DFT results

- HfO2 with an amorphous structure, reaction Hf-O + NH3 → Hf-NH2 + H-O of one molecule with one Hf-O bond, at one 3.55 Å bond picked for a low transition state, with the attacked Hf bonded to 6 O, and the leaving O to 3 Hf at angles of 85°, 95° and 126° to the bond, with the molecule beside it, before it reacts: r2SCAN+rVV10 (remark: a learned potential made the glass; other bonds change too) Hf–O distance for the scissile bond (attacked to departing atom) 3.49 Å, distance between the attacked Hf and the N of the molecule 2.43 Å, distance between the attacking molecule's nitrogen and the transferring hydrogen 1.08 Å, interatomic distance between the departing O and the migrating H 2.54 Å